According to DFT-PBEsol, Al4AsP3 (Amm2) has a volume per atom of 21.0 Å^3/atom.

According to DFT-r2SCAN, Sc3S2 (R-3m) (uniaxial strain ε = +2.4% along [0001]) has a volume per atom of 19.8 Å^3/atom.

At the r2SCAN+SOC level, Hf8Rh2AgAu (I4/mmm) shows a volume per atom of 19.5 Å^3/atom.

At the DFT-PBEsol level, Sn2TiTaC4 (P3m1) shows a volume per atom of 14.7 Å^3/atom.